DFT results

Compound, Symmetry, Case, Functional, Remark, Result
reaction Sc(acac)* → Sc(CH3C(O)CHC(CH2)O)* + H* on Al/Sc-terminated Al3Sc(111), -, acac: acetylacetonate, harmonic transition-state theory on optB88-vdW//rev-vdW-DF2, the same calculation in rev-vdW-DF2 missed its lab check on barriers, "log10 of the forward rate constant in s⁻¹ at 200 °C 5.6; log10 of the forward rate constant in s⁻¹ at 300 °C 6.8; log10 of the forward rate constant in s⁻¹ at 400 °C 7.6; log10(k_rev/s⁻¹) at 300 °C, per site at unit coverages 5.5"
FeB-type hafnium monosilicide, Pnma, -, LAK, not checked against measurements, "S_F, summed over both spins 9.54 Å⁻²; average carrier speed at the Fermi level 5.87 ×10⁵ m/s; N(E_F) 0.178 states/(eV atom)"
buckled-dimer p(2×2) phase of the clean Si0.5Ge0.5 (100) face, -, "Ge2H6 adsorbed, 1.22 nm² cell", r²SCAN+rVV10, one random arrangement of the alloy, minimum interatomic distance between H of the adsorbed molecule and Si of the substrate surface 1.75 Å; maximum Ge-H bond elongation upon adsorption 7 %
zinc-blende GaAs, F-43m, "interstitial Ru, in its lowest form at each charge", DD-r²SCAN, -, "relaxation volume of the defect with charge 0 9.6 Å^3; slope of the defect formation energy versus biaxial strain in the (001) plane (tensile positive) for charge state 0 -51 meV/%; strain derivative of the defect formation energy under uniaxial tension along [110], charge state 0 -25 meV/%"
an O vacancy in amorphous In-Ga-Zn oxide (In:Ga:Zn = 5:1:6), -, mean over sites, r2SCAN meta-GGA, a learned potential made the glass; not checked against measurements, "E_m,min for one vacancy hop, q = +2 0.50 eV"
"interstitial hydrogen at an asymmetric 70° grain boundary in hexagonal close-packed ruthenium, boundary planes (10 -6 -4 1)/(8 -6 -2 -9)", -, "site ranked 80 of 112 from the most stable by a learned potential, 0.99 solute atoms per nm²", r2SCAN meta-GGA, not checked against measurements, "segregation energy, E_seg = E(segregated) − E(most stable site in bulk Ru) 0.32 eV"
"polar orthorhombic (Pca2_1) HfO2, Gd on 6.25% of cation sites, Sc on 6.25% of cation sites, compensating O vacancies on 3.12% of O sites", -, "stress-free, one quasi-random Hf28Gd2Sc2O62 cell, single domain, axis 1 the long one and 3 along the polarization as counted from fluorite", HSE06 hybrid DFT, not checked against measurements, "piezoelectric coefficient d33 -1.3 pm/V; piezoelectric coefficient d31 -2.4 pm/V; piezoelectric coefficient d32 -1.8 pm/V; piezoelectric coefficient d15 -1.9 pm/V; piezoelectric coefficient d24 6.0 pm/V; thin-film piezoelectric coefficient d33,f along c, substrate-clamped -2.59 pm/V"
zinc oxide, -, "zinc vacancy, net spin 1 μB at charge -1 and 0 μB at charge -2", DD-r²SCAN, such values missed their lab check, "E_rel (q = -1, from the q = -2 geometry) 0.75 eV; Huang–Rhys factor for lattice relaxation after the charge-state change -2 → -1, evaluated in charge state -1 23; effective phonon energy ħΩ in charge state -1, along the -1/-2 configuration coordinate 27 meV; E_rel (q = -2, from the q = -1 geometry) 0.98 eV; Huang–Rhys factor for lattice relaxation after the charge-state change -1 → -2, evaluated in charge state -2 26; effective phonon energy ħΩ in charge state -2, along the -1/-2 configuration coordinate 33 meV"